Computed values

ordered HgTe0.25S0.75 [Pmn21], neutral missing mercury atom (V_Hg)
functional: r2SCAN+rVV10
change in net magnetic moment per vacancy: 0.00 μB

Cd5OS4 [I-4m2], neutral missing cadmium atom (V_Cd)
functional: r2SCAN
change in net magnetic moment per vacancy: 0.00 μB

Y9Co8Ga2Al5 [Pm], neutral missing yttrium atom (V_Y)
functional: r2SCAN
change in net magnetic moment per vacancy: 0.89 μB

ordered BaHf0.5Ti0.5O3 [Fm-3m], neutral missing oxygen atom (V_O)
functional: r2SCAN+U
change in net magnetic moment per vacancy: 2 μB

YIr3 [P63/mmc], neutral Ir vacancy
functional: r2SCAN
change in net magnetic moment per vacancy: 0.00 μB

Mg2CoN2 [Cmme], neutral missing magnesium atom (V_Mg)
functional: r2SCAN+rVV10
change in net magnetic moment per vacancy: 1.5 μB

LiY2AsO6 [P21/c], neutral missing oxygen atom (V_O)
functional: r2SCAN
change in net magnetic moment per vacancy: 0.00 μB

BaMn3O6 [C2/m], neutral missing oxygen atom (V_O)
functional: r2SCAN
change in net magnetic moment per vacancy: 2.89 μB

NbO(AsO4) [P21/c], neutral missing oxygen atom (V_O)
functional: r2SCAN
change in net magnetic moment per vacancy: 0.00 μB

Be4AlC2N [P3m1], neutral missing nitrogen atom (V_N)
functional: r2SCAN
change in net magnetic moment per vacancy: 0.00 μB

NaCaLa3Pt5As5 [Cc], neutral missing lanthanum atom (V_La)
functional: r2SCAN
change in net magnetic moment per vacancy: 0.00 μB

Nd2Ir2O7 [P21], neutral O vacancy
functional: r2SCAN
remark: 4f moments left out
change in net magnetic moment per vacancy: -0.08 μB

Pr2PdTiO7 [Imma], neutral missing oxygen atom (V_O)
functional: PBEsol
remark: 4f moments left out
change in net magnetic moment per vacancy: 0.00 μB

Na7Cu2Ag2TlAs4 [Cm], neutral Ag vacancy
functional: r2SCAN+rVV10
change in net magnetic moment per vacancy: 0.00 μB

MnFe2NiAl4 [R-3m], neutral missing manganese atom (V_Mn)
functional: r2SCAN
change in net magnetic moment per vacancy: 3.04 μB

NaBa2BiTe [P4/nmm], neutral missing tellurium atom (V_Te)
functional: r2SCAN+rVV10
change in net magnetic moment per vacancy: 0.00 μB